First-principles data

rev-vdW-DF2 predicts that an adsorbed H atom on the Rh(110) surface (most favorable site, 1.6 H atoms nm⁻²) has a height of H relative to the top atomic plane of the clean surface of 1.10 angstrom, a shortest H–Rh distance of 1.75 angstrom and a Bader effective charge of H of -0.15 e.
rev-vdW-DF2 predicts that the transition state for H diffusion into Pt(111) (H coverage 2.1 atoms/nm², between the most stable subsurface sites at depths of up to 2.15 Å and 2.15–4.3 Å) has a height of H relative to the top atomic plane of the clean surface of -2.27 angstrom, a shortest H–Pt distance of 1.73 angstrom and a Bader effective charge of H of 0.01 e.
rev-vdW-DF2 predicts that subsurface hydrogen occupying an interstitial position in Pd(111) (H areal density 1.7 nm⁻², energetically preferred site in the top 2.15 Å of the solid) has a height of H relative to the top atomic plane of the clean surface of -0.58 angstrom, a shortest H–Pd distance of 1.77 angstrom and a Bader effective charge of H of -0.02 e.
rev-vdW-DF2 gives the H penetration TS at CoSi₂(111) (Si-terminated) (end states: most stable surface site and most stable subsurface site down to 2.58 Å, moving atom: the most weakly adsorbed of 5 H per cell (10.1 nm⁻²), others remain adsorbed) (remark: the saddle leads to a state with another adatom moved) a height of H relative to the top atomic plane of the clean surface of -1.44 angstrom, a shortest H–Co distance of 1.50 angstrom, a shortest H–Si distance of 1.85 angstrom, a distance from H to its nearest H neighbor in the adlayer of 2.85 angstrom and a Bader effective charge of H of -0.36 e.